## CFI (SiO2) at 2 bar and 270 K
PBE-D3(BJ) results
energy above the quartz form: 9.08 kJ/mol per T